Calculated properties

Calculations on an O atom (of a hydroxyl; neighbours Ga at 2.01 Å (which has 5 O), Zn at 2.14 Å (4 O), In at 2.33 Å (6 O); H at 0.985 Å; 0.98 Å from the defect) at interstitial H (charge +1; as a hydroxyl; nearest metals Ga at 2.5 Å, Zn at 2.7 Å, In at 2.8 Å, Ga at 3.4 Å and Ga at 3.4 Å) in amorphous multicomponent oxide with In, Ga and Zn cations in a mole ratio of 1:3:2 with r2SCAN with a full core hole (remark: such values missed their lab check; a learned potential made the glass) yield an O K-edge XANES onset shift (same atom, with defect minus without) of 1.70 eV and an O K-edge XAS spectral centroid relative to that of the same atom in the absence of the defect of 0.66 eV.
Calculations on an O atom (of a hydroxyl; neighbours Zn at 1.97 Å (which has 4 O), Zn at 2.01 Å (4 O), Zn at 2.02 Å (4 O); H at 1.032 Å; 1.03 Å from the defect) at interstitial H (charge +1; as a hydroxyl; nearest metals Zn at 2.3 Å, Zn at 2.3 Å, Zn at 2.6 Å, Zn at 2.6 Å and Zn at 2.7 Å) in amorphous In-Zn-O with In:Zn = 1:5 with r2SCAN with a full core hole (remark: such values missed their lab check; a learned potential made the glass) yield an O K-edge XANES onset shift (same atom, with defect minus without) of 2.04 eV and an O K-edge XAS spectral centroid relative to that of the same atom in the absence of the defect of 1.43 eV.
With r2SCAN with a full core hole, we obtain for an O atom (of a hydroxyl; neighbours Ga at 2.11 Å (which has 6 O), In at 2.27 Å (6 O), In at 2.57 Å (6 O); H at 0.974 Å; 0.97 Å from the defect) at interstitial H (charge +1; as a hydroxyl; nearest metals Ga at 2.4 Å, In at 2.6 Å, In at 2.7 Å, In at 2.8 Å and In at 3.1 Å) in amorphous In-Ga oxide (In:Ga = 3:1) (remark: such values missed their lab check; a learned potential made the glass) an O K-edge XANES onset shift (same atom, with defect minus without) of 1.75 eV and an O K-edge XAS spectral centroid relative to that of the same atom in the absence of the defect of 0.79 eV.
With r2SCAN with a full core hole, we obtain for an O atom (neighbours In at 2.18 Å (which has 5 O), In at 2.26 Å (6 O), In at 2.28 Å (6 O), In at 2.32 Å (5 O); 2.53 Å from the defect) at an O vacancy (charge +2; the missing O was bonded to 4 In; nearest metals In at 2.3 Å, In at 2.4 Å, In at 2.6 Å, In at 2.7 Å and Ga at 3.3 Å) in amorphous In-Ga-Zn oxide (In:Ga:Zn = 3:2:1) (remark: such values missed their lab check; a learned potential made the glass; the structure isn't a minimum in HSE06) an O K-edge XANES onset shift (same atom, with defect minus without) of -0.15 eV and an O K-edge XAS spectral centroid relative to that of the same atom in the absence of the defect of 0.05 eV.
Calculations on an O atom (neighbours In at 2.21 Å (which has 5 O), In at 2.29 Å (5 O), In at 2.31 Å (5 O), In at 2.39 Å (5 O); 1.84 Å from the defect) at an O vacancy (charge +2; the missing O was bonded to 4 In and 1 Zn; nearest metals In at 2.3 Å, In at 2.3 Å, Zn at 2.4 Å, In at 2.4 Å and In at 2.5 Å) in amorphous In-Zn oxide (In:Zn = 2:1) with r2SCAN with a full core hole (remark: such values missed their lab check; a learned potential made the glass) yield an O K-edge XANES onset shift (same atom, with defect minus without) of 0.06 eV and an O K-edge XAS spectral centroid relative to that of the same atom in the absence of the defect of -0.68 eV.
With r2SCAN with a full core hole, we obtain for an O atom (of a hydroxyl; neighbours Zn at 1.98 Å (which has 4 O), In at 2.10 Å (5 O); H at 0.973 Å; 0.97 Å from the defect) at interstitial H (charge +1; as a hydroxyl; nearest metals Zn at 2.4 Å, In at 2.6 Å, In at 2.7 Å, In at 2.8 Å and In at 3.4 Å) in amorphous In-Ga-Zn oxide (In:Ga:Zn = 3:1:1) (remark: such values missed their lab check; a learned potential made the glass) an O K-edge XANES onset shift (same atom, with defect minus without) of 2.22 eV and an O K-edge XAS spectral centroid relative to that of the same atom in the absence of the defect of 0.84 eV.
Calculations on an O atom (neighbours Ga at 1.80 Å (which has 4 O), Ga at 1.85 Å (4 O), In at 2.28 Å (5 O); 3.38 Å from the defect) at an O vacancy (charge +2; the missing O was bonded to 1 In and 2 Ga; nearest metals Ga at 2.4 Å, In at 2.5 Å, Ga at 3.4 Å, In at 3.4 Å and Ga at 3.4 Å) in amorphous multicomponent oxide with In, Ga and Zn cations in a mole ratio of 2:3:1 with r2SCAN with half a core hole (remark: such values missed their lab check; a learned potential made the glass; includes a lasting rearrangement of the glass) yield an O K-edge XANES onset shift (same atom, with defect minus without) of 0.39 eV and an O K-edge XAS spectral centroid relative to that of the same atom in the absence of the defect of 0.29 eV.
With LAK with a full core hole on r2SCAN geometries, we obtain for an O atom (of a hydroxyl; neighbours Ga at 1.88 Å (which has 4 O), Zn at 2.02 Å (4 O); H at 0.980 Å; 0.98 Å from the defect) at interstitial H (charge +1; as a hydroxyl; nearest metals Ga at 2.4 Å, Zn at 2.4 Å, Ga at 2.6 Å, Ga at 3.1 Å and Ga at 3.3 Å) in amorphous Ga-Zn-O with Ga:Zn = 2:1 (remark: such values missed their lab check; a learned potential made the glass) an O K-edge XANES onset shift (same atom, with defect minus without) of 2.21 eV and an O K-edge XAS spectral centroid relative to that of the same atom in the absence of the defect of 0.88 eV.
With LAK with a full core hole on r2SCAN geometries, we obtain for an O atom (of a hydroxyl; neighbours Ga at 1.83 Å (which has 4 O), Ga at 2.06 Å (5 O); H at 0.973 Å; 0.97 Å from the defect) at interstitial H (charge +1; as a hydroxyl; nearest metals Ga at 2.4 Å, Zn at 2.6 Å, Ga at 2.6 Å, Zn at 3.1 Å and Ga at 3.1 Å) in amorphous Ga-Zn-O with Ga:Zn = 5:1 (remark: such values missed their lab check; a learned potential made the glass; includes a lasting rearrangement of the glass) an O K-edge XANES onset shift (same atom, with defect minus without) of 1.52 eV and an O K-edge XAS spectral centroid relative to that of the same atom in the absence of the defect of 1.08 eV.
With LAK with a full core hole on r2SCAN geometries, we obtain for an O atom (of a hydroxyl; neighbours Ga at 1.91 Å (which has 5 O), Ga at 2.08 Å (5 O), In at 2.52 Å (6 O); H at 0.978 Å; 0.98 Å from the defect) at interstitial H (charge +1; as a hydroxyl; nearest metals Ga at 2.4 Å, In at 2.4 Å, Ga at 2.6 Å, Ga at 2.6 Å and In at 2.8 Å) in amorphous In-Ga-O with In:Ga = 2:1 (remark: such values missed their lab check; a learned potential made the glass; includes a lasting rearrangement of the glass) an O K-edge XANES onset shift (same atom, with defect minus without) of 1.81 eV and an O K-edge XAS spectral centroid relative to that of the same atom in the absence of the defect of 1.04 eV.
With r2SCAN with half a core hole, we obtain for an O atom (of a hydroxyl; neighbours Ga at 1.89 Å (which has 4 O), Ga at 1.92 Å (4 O); H at 0.973 Å; 0.97 Å from the defect) at interstitial H (charge +1; as a hydroxyl; nearest metals Ga at 2.4 Å, Ga at 2.5 Å, Ga at 2.7 Å, Ga at 3.0 Å and Ga at 3.5 Å) in amorphous Ga2O3 (remark: such values missed their lab check; a learned potential made the glass; includes a lasting rearrangement of the glass) an O K-edge XANES onset shift (same atom, with defect minus without) of 1.99 eV and an O K-edge XAS spectral centroid relative to that of the same atom in the absence of the defect of 1.14 eV.
Calculations on an O atom (neighbours Ga at 1.83 Å (which has 4 O), Ga at 1.93 Å (5 O), Ga at 1.99 Å (5 O); 2.71 Å from the defect) at an O vacancy (charge +2; the missing O was bonded to 1 In and 2 Ga; nearest metals In at 2.0 Å, Ga at 2.7 Å, Ga at 3.0 Å, Ga at 3.2 Å and Ga at 3.7 Å) in underdense amorphous InGaZnO4 of density 4.75 g/cm³ with r2SCAN with half a core hole (remark: such values missed their lab check; a learned potential made the glass; includes a lasting rearrangement of the glass) yield an O K-edge XANES onset shift (same atom, with defect minus without) of -0.67 eV and an O K-edge XAS spectral centroid relative to that of the same atom in the absence of the defect of 0.09 eV.
With r2SCAN with a full core hole, we obtain for an O atom (neighbours Ga at 1.82 Å (which has 4 O), Ga at 1.85 Å (4 O), In at 2.16 Å (6 O); 3.89 Å from the defect) at an O vacancy (charge +2; the missing O was bonded to 1 In and 2 Ga; nearest metals Ga at 2.1 Å, Ga at 2.2 Å, In at 2.9 Å, In at 3.3 Å and Ga at 3.4 Å) in amorphous In-Ga-O with In:Ga = 1:2 (remark: such values missed their lab check; a learned potential made the glass) an O K-edge XANES onset shift (same atom, with defect minus without) of 0.35 eV and an O K-edge XAS spectral centroid relative to that of the same atom in the absence of the defect of -0.40 eV.
With r2SCAN with a full core hole, we obtain for an O atom (neighbours In at 2.16 Å (which has 5 O), In at 2.21 Å (5 O), In at 2.32 Å (5 O), Zn at 2.48 Å (5 O); 1.65 Å from the defect) at an O vacancy (charge +2; the missing O was bonded to 3 In and 1 Zn; nearest metals In at 2.0 Å, Zn at 2.3 Å, In at 2.4 Å, In at 2.7 Å and In at 3.5 Å) in amorphous In-Zn-O with In:Zn = 1:3 (remark: such values missed their lab check; a learned potential made the glass; includes a lasting rearrangement of the glass) an O K-edge XANES onset shift (same atom, with defect minus without) of -0.54 eV and an O K-edge XAS spectral centroid relative to that of the same atom in the absence of the defect of -1.03 eV.